First-principles data

formula & system & theory & remark & ΔZPE of reaction, from isolated reactants to product [eV] \\
\hline
NH2/NH-terminated a-Si3N4 (4.3 NH2 nm⁻², 4.3 NH nm⁻²) & etch step (*N)3SiF + HF(g) → (*N)2SiF2 + *NH (HF breaking the Si-N back bond, with a neighbouring group of the surface as the proton's relay), site: Si, initial bonds: F 1.61 Å, N 1.74 Å, N 1.74 Å, N 1.75 Å, bond broken: 1.74 Å, cell area: 1.16 nm² & r²SCAN+rVV10 & its edge-sharing tetrahedra may be unusually reactive; one patch of a glass that a learned potential made; one site of one small amorphous model; the surface is metastable, as it has a lower form & 0.13 \\